DFT results

| Compound | Space group | System | Functional | Lowest Γ-point phonon frequency excluding acoustic modes (imaginary reported as negative) [1/cm] |
|---|---|---|---|---|
| ordered Ga0.875Al0.125S | #156 | +1% [11-20] uniaxial strain | PET-MAD-S 1.6+D3(BJ) (machine-learned potential) | 15.07 |
| In3Pd2Ni | #164 | keeping the Pd2PtIn3 lattice | HSE12s | 44.73 |
| Na2Pd3O4 | Immm | +1% uniaxial strain along [001] | MACE-MPA-0 (machine-learned potential) | 76.23 |
| Al4N2PSb | #8 | - | DFT (r2SCAN) | 81.55 |